Computed values

Au (gold) (Fm-3m, #225), tensile loading in the [111] direction, uniaxial stress state; PBEsol (remark: past the first instability in r2SCAN); Cauchy stress at 5% tensile strain 4.77 GPa
MgAl2O4 (Fd-3m), spinel structure, in tension along [100], other stresses relaxed; r2SCAN; Cauchy stress at 15% tensile strain 23.4 GPa
Mo (Im-3m), ordered alloy with Ga on 1 of 16 Mo sites, neutral Mo15Ga cell of symmetry Pm-3m, in tension along [100], other stresses relaxed; PBEsol; Cauchy stress at 1% tensile strain 3.26 GPa; Cauchy stress at 2.5% tensile strain 7.82 GPa; Cauchy stress at 5% tensile strain 14.5 GPa; Cauchy stress at 7.5% tensile strain 19.9 GPa; Cauchy stress at 10% tensile strain 23.4 GPa; Cauchy stress at 12.5% tensile strain 24.6 GPa
Cu (copper) (Fm-3m, #225), periodically ordered alloy containing 1 Zn_Cu per 16 Cu lattice sites, charge-neutral Cu15Zn supercell (Im-3m) under uniaxial tensile stress along [110]; r2SCAN; Cauchy stress at 8.8% tensile strain 4.98 GPa; Cauchy stress at 10% tensile strain 4.39 GPa
PdSi (palladium monosilicide) (Pnma, #62), MnP-type, b < a < c, uniaxial tension along [010], all other stress components relaxed; RPBE (remark: past the first instability in r2SCAN); Cauchy stress at 15% tensile strain 11.0 GPa; Cauchy stress at 17.5% tensile strain 11.9 GPa; Cauchy stress at 20% tensile strain 12.2 GPa; Cauchy stress at 21.2% tensile strain 12.1 GPa; Cauchy stress at 22.5% tensile strain 11.6 GPa
ScN (scandium(III) nitride) (Fm-3m, #225), tensile loading in the [111] direction, uniaxial stress state; PBEsol (remark: past the first instability in r2SCAN); Cauchy stress at 25% tensile strain 79.0 GPa; Cauchy stress at 27.5% tensile strain 82.6 GPa; Cauchy stress at 30% tensile strain 85.6 GPa; Cauchy stress at 32.5% tensile strain 86.9 GPa; Cauchy stress at 35% tensile strain 88.7 GPa; Cauchy stress at 37.5% tensile strain 89.0 GPa
Mo2C (Pbcn), ζ-Fe2N-type structure, axes a < c < b, in tension along [001], other stresses relaxed; RPBE (remark: past the first instability in r2SCAN); Cauchy stress at 15% tensile strain 33.1 GPa; Cauchy stress at 17.5% tensile strain 34.3 GPa; Cauchy stress at 20% tensile strain 34.8 GPa; Cauchy stress at 22.5% tensile strain 34.9 GPa; Cauchy stress at 25% tensile strain 34.4 GPa; Cauchy stress at 27.5% tensile strain 33.1 GPa
SiC (carborundum) (F-43m, #216), tensile loading in the [210] direction, uniaxial stress state; PBEsol; Cauchy stress at 15% tensile strain 47.3 GPa; Cauchy stress at 17.5% tensile strain 51.2 GPa; Cauchy stress at 20% tensile strain 54.2 GPa; Cauchy stress at 22.5% tensile strain 55.6 GPa; Cauchy stress at 25% tensile strain 56.8 GPa; Cauchy stress at 27.5% tensile strain 57.4 GPa
ZrN (zirconium(III) nitride) (Fm-3m, #225), uniaxial tension along [100] superimposed on a constant hydrostatic pressure of 4 GPa, other stress components relaxed, stress and strain relative to the hydrostatic state; PBEsol (remark: past the first instability in r2SCAN); Cauchy stress at 10% tensile strain 33.5 GPa; Cauchy stress at 12.5% tensile strain 34.6 GPa; Cauchy stress at 15% tensile strain 34.1 GPa; Cauchy stress at 17.5% tensile strain 33.1 GPa
InAs (indium monoarsenide) (F-43m, #216), under uniaxial strain perpendicular to (111), in-plane lattice parameters fixed; PBEsol; Cauchy stress at 16.1% tensile strain 9.87 GPa; Cauchy stress at 18% tensile strain 9.73 GPa; Cauchy stress at 21% tensile strain 8.65 GPa
Al3Sc (scandium trialuminide) (Pm-3m, #221), L1_2, 4 GPa constant pressure, tensile load along [111], other stress components relaxed, stress and strain referenced to the state under pressure; PBEsol (remark: past the first instability in r2SCAN); Cauchy stress at 17.5% tensile strain 19.6 GPa; Cauchy stress at 20% tensile strain 20.0 GPa; Cauchy stress at 22.5% tensile strain 20.2 GPa; Cauchy stress at 25% tensile strain 20.4 GPa; Cauchy stress at 27.5% tensile strain 20.6 GPa; Cauchy stress at 30% tensile strain 20.6 GPa
Ru (elemental ruthenium) (Fm-3m, #225), uniaxial tension along [111] superimposed on a constant hydrostatic tensile stress of 2 GPa, other stress components relaxed, stress and strain relative to the hydrostatic state; RPBE (remark: past the first instability in r2SCAN); Cauchy stress at 5% tensile strain 22.5 GPa; Cauchy stress at 7.5% tensile strain 30.6 GPa; Cauchy stress at 10% tensile strain 36.7 GPa; Cauchy stress at 12.5% tensile strain 40.8 GPa; Cauchy stress at 15% tensile strain 43.3 GPa; Cauchy stress at 17.5% tensile strain 44.3 GPa
RuO2 (ruthenium oxide) (P4_2/mnm, #136), rutile type, tensile loading in the [100] direction, transverse and shear stresses relaxed; RPBE (remark: past the first instability in r2SCAN); Cauchy stress at 17.5% tensile strain 28.8 GPa; Cauchy stress at 20% tensile strain 32.4 GPa; Cauchy stress at 22.5% tensile strain 35.0 GPa; Cauchy stress at 25% tensile strain 35.7 GPa; Cauchy stress at 27.5% tensile strain 34.8 GPa
Si (elemental silicon) (Fd-3m, #227), periodically ordered alloy containing 1 N_Si per 16 Si lattice sites, Si15N (R3m), uncharged cell, stretched in the [111] direction with all other strains free to relax; RPBE (remark: the cell distorts with no load, and only one orientation of that was followed); Cauchy stress at 1% tensile strain 1.31 GPa; Cauchy stress at 2.5% tensile strain 3.26 GPa; Cauchy stress at 5% tensile strain 6.37 GPa; Cauchy stress at 7.5% tensile strain 9.17 GPa; Cauchy stress at 10% tensile strain 11.5 GPa; Cauchy stress at 12.5% tensile strain 13.4 GPa
InP (indium monophosphide) (F-43m, #216), periodically ordered alloy containing 1 Si_P per 8 P lattice sites, In8P7Si (F-43m), uncharged cell, stretched in the [111] direction with all other strains free to relax; PBEsol; Cauchy stress at 15% tensile strain 11.6 GPa; Cauchy stress at 17.5% tensile strain 12.2 GPa; Cauchy stress at 18.8% tensile strain 12.2 GPa; Cauchy stress at 19.4% tensile strain 12.1 GPa; Cauchy stress at 20% tensile strain 11.7 GPa
PtCoO2 (platinum cobaltate) (R-3m, #166), delafossite-type, uniaxial tensile stress along [10-10], remaining stresses zero; RPBE; Cauchy stress at 1% tensile strain 2.34 GPa; Cauchy stress at 2.5% tensile strain 5.70 GPa; Cauchy stress at 5% tensile strain 11.0 GPa; Cauchy stress at 7.5% tensile strain 15.8 GPa; Cauchy stress at 10% tensile strain 20.1 GPa; Cauchy stress at 12.5% tensile strain 23.5 GPa
RuSi (ruthenium monosilicide) (Pm-3m, #221), uniaxial tension along [111] superimposed on a constant hydrostatic pressure of 4 GPa, other stress components relaxed, stress and strain relative to the hydrostatic state; RPBE (remark: past the first instability in r2SCAN); Cauchy stress at 25% tensile strain 20.4 GPa; Cauchy stress at 27.5% tensile strain 20.5 GPa; Cauchy stress at 30% tensile strain 20.5 GPa; Cauchy stress at 32.5% tensile strain 20.4 GPa; Cauchy stress at 35% tensile strain 20.3 GPa; Cauchy stress at 37.5% tensile strain 20.3 GPa
SiO2 (silicon(IV) oxide) (P4_12_12, #92), low cristobalite, [100] uniaxial tensile loading, transverse and shear stresses relaxed; RPBE; Cauchy stress at 6.9% tensile strain 5.62 GPa; Cauchy stress at 7.5% tensile strain 6.61 GPa; Cauchy stress at 10% tensile strain 10.2 GPa; Cauchy stress at 12.5% tensile strain 13.9 GPa; Cauchy stress at 15% tensile strain 17.5 GPa; Cauchy stress at 17.5% tensile strain 21.2 GPa
TaAl3 (tantalum trialuminide) (I4/mmm, #139), D0₂₂ structure, uniaxial strain normal to (100), lateral dimensions fixed; PBEsol; Cauchy stress at 1.2% tensile strain 3.03 GPa; Cauchy stress at 3% tensile strain 7.28 GPa; Cauchy stress at 6% tensile strain 13.5 GPa; Cauchy stress at 9% tensile strain 18.6 GPa; Cauchy stress at 12% tensile strain 22.7 GPa; Cauchy stress at 15% tensile strain 25.8 GPa
Pt2Si (diplatinum silicide) (I4/mmm, #139), tensile loading in the [001] direction, uniaxial stress state; PBEsol (remark: past the first instability in r2SCAN); Cauchy stress at 17.5% tensile strain 23.4 GPa; Cauchy stress at 20% tensile strain 25.8 GPa; Cauchy stress at 22.5% tensile strain 28.0 GPa; Cauchy stress at 25% tensile strain 30.0 GPa; Cauchy stress at 27.5% tensile strain 31.5 GPa; Cauchy stress at 30% tensile strain 32.5 GPa
NbC (niobium(IV) carbide) (Fm-3m, #225), tensile loading in the [110] direction, uniaxial stress state; RPBE (remark: past the first instability in r2SCAN); Cauchy stress at 10% tensile strain 34.1 GPa; Cauchy stress at 12.5% tensile strain 39.1 GPa; Cauchy stress at 15% tensile strain 42.3 GPa; Cauchy stress at 17.5% tensile strain 44.0 GPa; Cauchy stress at 20% tensile strain 45.2 GPa; Cauchy stress at 22.5% tensile strain 46.5 GPa
HfN (Fm-3m), in tension along [110], other stresses relaxed; r2SCAN (remark: past the first instability in r2SCAN); Cauchy stress at 20% tensile strain 44.8 GPa; Cauchy stress at 22.5% tensile strain 46.3 GPa; Cauchy stress at 25% tensile strain 46.5 GPa; Cauchy stress at 27.5% tensile strain 47.0 GPa; Cauchy stress at 30% tensile strain 47.5 GPa; Cauchy stress at 32.5% tensile strain 47.8 GPa
TiO2 (titanium(IV) oxide) (I4_1/amd, #141), anatase structure, uniaxial tension along [110], all other stress components relaxed; RPBE (remark: past the first instability in r2SCAN); Cauchy stress at 22.5% tensile strain 30.7 GPa; Cauchy stress at 25% tensile strain 32.7 GPa; Cauchy stress at 27.5% tensile strain 34.3 GPa; Cauchy stress at 30% tensile strain 35.6 GPa; Cauchy stress at 32.5% tensile strain 36.5 GPa; Cauchy stress at 35% tensile strain 37.2 GPa
Ge (Fd-3m), ordered alloy with Si on 1 of 16 Ge sites, neutral Ge15Si cell of symmetry R3m, in tension along [111], other stresses relaxed; r2SCAN; Cauchy stress at 1% tensile strain 1.59 GPa; Cauchy stress at 2.5% tensile strain 3.77 GPa; Cauchy stress at 5% tensile strain 6.96 GPa; Cauchy stress at 7.5% tensile strain 9.76 GPa; Cauchy stress at 10% tensile strain 11.9 GPa; Cauchy stress at 12.5% tensile strain 13.6 GPa
TiSi2 (titanium disilicide) (Cmcm, #63), C49 structure, axes a < c < b, uniaxial tension along [010], other stresses relaxed; RPBE; Cauchy stress at 1% tensile strain 1.54 GPa; Cauchy stress at 2.5% tensile strain 3.65 GPa; Cauchy stress at 5% tensile strain 6.84 GPa; Cauchy stress at 7.5% tensile strain 9.57 GPa; Cauchy stress at 10% tensile strain 12.1 GPa; Cauchy stress at 12.5% tensile strain 14.2 GPa
AlN (aluminium nitride) (P6_3mc, #186), periodically ordered alloy containing 1 Y_Al per 4 Al lattice sites, wurtzite, charge-neutral Al3YN4 supercell, space group P3m1, Y occupying entire (0001) planes, uniaxial tension along [0001], other stress components relaxed; PBEsol (remark: the cell distorts with no load, and only one orientation of that was followed; a plane has slipped, so the cell is no longer wurtzite); Cauchy stress at 1% tensile strain 3.31 GPa; Cauchy stress at 2.5% tensile strain 8.24 GPa; Cauchy stress at 5% tensile strain 16.1 GPa; Cauchy stress at 7.5% tensile strain 23.1 GPa; Cauchy stress at 10% tensile strain 28.7 GPa; Cauchy stress at 12.5% tensile strain 32.3 GPa
Ni (nickel) (Fm-3m, #225), tensile loading in the [111] direction, uniaxial stress state; PBEsol (remark: past the first instability in PBEsol); Cauchy stress at 15% tensile strain 34.3 GPa; Cauchy stress at 17.5% tensile strain 36.4 GPa; Cauchy stress at 20% tensile strain 37.8 GPa; Cauchy stress at 22.5% tensile strain 38.7 GPa; Cauchy stress at 25% tensile strain 38.9 GPa; Cauchy stress at 27.5% tensile strain 38.6 GPa
VSi2 (P6222), C40 structure, in tension along [0001], other stresses relaxed; r2SCAN (remark: run without spin, though a magnetic state lies lower at the highest stress); Cauchy stress at 1% tensile strain 4.22 GPa; Cauchy stress at 2.5% tensile strain 9.97 GPa; Cauchy stress at 5% tensile strain 18.1 GPa; Cauchy stress at 7.5% tensile strain 24.5 GPa; Cauchy stress at 10% tensile strain 29.6 GPa; Cauchy stress at 12.5% tensile strain 33.4 GPa
Be (beryllium) (P6_3/mmc, #194), tensile loading in the [10-10] direction, uniaxial stress state; PBEsol; Cauchy stress at 15% tensile strain 30.3 GPa; Cauchy stress at 17.5% tensile strain 31.4 GPa; Cauchy stress at 20% tensile strain 31.7 GPa; Cauchy stress at 22.5% tensile strain 31.6 GPa; Cauchy stress at 25% tensile strain 31.0 GPa
Pt (platinum) (Fm-3m, #225), tensile loading in the [100] direction, uniaxial stress state; RPBE (remark: sensitive to the electronic smearing; past the first instability in r2SCAN); Cauchy stress at 37.5% tensile strain 24.3 GPa
VAl3 (vanadium trialuminide) (I4/mmm, #139), D0₂₂, [001] uniaxial-stress tension (transverse and shear stresses zero); PBEsol (remark: past the first instability in r2SCAN); Cauchy stress at 17.5% tensile strain 28.5 GPa; Cauchy stress at 20% tensile strain 29.9 GPa; Cauchy stress at 22.5% tensile strain 30.7 GPa; Cauchy stress at 25% tensile strain 31.0 GPa; Cauchy stress at 27.5% tensile strain 30.9 GPa; Cauchy stress at 30% tensile strain 30.4 GPa
Co (cobalt metal) (Fm-3m, #225), tensile loading in the [110] direction, uniaxial stress state; RPBE; Cauchy stress at 1% tensile strain 2.46 GPa; Cauchy stress at 2.5% tensile strain 5.48 GPa; Cauchy stress at 5% tensile strain 8.72 GPa